| Compound | Case | Functional | Remark | Result |
|---|---|---|---|---|
| gas-phase reaction Ge(tBu)Cl3 → GeCl3 + tBu | - | ωB97M(2)//PBE0-D3(BJ) | - | BDE_298 319.5 kJ mol⁻¹ |
| the gas-phase reaction InMe2Et → InMe2 + Et | - | CCSD(T)//PBE0-D3(BJ) | not checked against measurements | BDE_298 245.8 kJ mol⁻¹ |
| the gas-phase reaction LiMe → Li + Me | - | r2SCAN-D4//PBE0-D3(BJ) | not checked against measurements | BDE_298 177.3 kJ mol⁻¹ |
| gas-phase reaction WOCl4(SMe2) → WOCl4 + Me2S | - | ωB97M(2)//PBE0-D3(BJ) | this method missed its lab check | BDE_298 76.9 kJ mol⁻¹ |
| gas-phase reaction Ti(NMe2)4(NMe3) → Ti(NMe2)4 + NMe3 | - | ωB97M-V//PBE0-D3(BJ) | not checked against measurements; a ligand is only loosely held | BDE_298 18.3 kJ mol⁻¹; Gibbs energy change on reaction at 298 K and 1 bar -26 kJ mol⁻¹; Gibbs energy change on reaction at 500 K and 1 bar -59 kJ mol⁻¹; Gibbs energy change on reaction at 700 K and 1 bar -93 kJ mol⁻¹ |
| gas-phase reaction CuCp(CNMe) → CuCp + CNMe | CNMe: methyl isocyanide | PBE0-D3(BJ) | this method missed its lab check | BDE_298 221.2 kJ mol⁻¹; reaction entropy at 298 K and 1 bar 131 J/(mol K) |
| gas-phase reaction Re(CO)4 → Re(CO)3 + CO | - | r2SCAN-D4//PBE0-D3(BJ) | not checked against measurements | BDE_298 221.7 kJ mol⁻¹ |
| the gas-phase reaction PbEt4 → PbEt3 + Et | - | ωB97M-V//PBE0-D3(BJ) in PySCF | - | BDE_298 216.2 kJ mol⁻¹ |
| the gas-phase reaction LaCl2(NiPr2) → LaCl2 + NiPr2 | - | CCSD(T)//PBE0-D3(BJ) | not checked against measurements | BDE_298 374.7 kJ mol⁻¹ |
| gas-phase reaction SeMe(SiH3) → SeMe + SiH3 | - | PBE0-D3(BJ) | - | BDE_298 300.5 kJ mol⁻¹; reaction entropy at 298 K and 1 bar 145 J/(mol K) |
| the gas-phase reaction NbCl5(AsH3) → NbCl5 + AsH3 | - | ωB97M(2)//PBE0-D3(BJ) | not checked against measurements | BDE_298 47.5 kJ mol⁻¹ |
| gas-phase reaction ZrHCl3 → ZrCl3 + H | - | CCSD(T)//PBE0-D3(BJ) | not checked against measurements | BDE_298 289.8 kJ mol⁻¹ |